Calculated properties

Q: What does PBEsol ΔSCF on r²SCAN+rVV10 geometries give for a C atom (bonded to 3 H and C; one of 2 alike) of intact adsorbed acetylacetone (enol) on dried a-SiO$_{2}$ slab with a free OH coverage of 1.4 nm⁻² and strained Si exposed at the surface (surface coverage 0.69 nm⁻²) (remark: not checked against measurements; one small patch, and a learned potential made the glass; the surface is metastable, as it has a lower form; at best metastable, as a reacted form is lower)?
A: The C 1s binding energy shift relative to C bonded to 3 H and C in gas-phase Hacac (1.50 Å from its heavy neighbor) is 0.37 eV.